We ran PET-OMat-S (machine-learned potential) on tetragonal SnPtS4 (#115) and found that its single-crystal elastic constant C44 is 33.93 GPa, its isotropic Poisson ratio (VRH) is 0.240, its longitudinal sound speed in the polycrystalline material is 3.895 km s⁻¹, its shear sound speed (polycrystalline) is 2.279 km s⁻¹ and its Θ_D (elastic) is 265.3 K.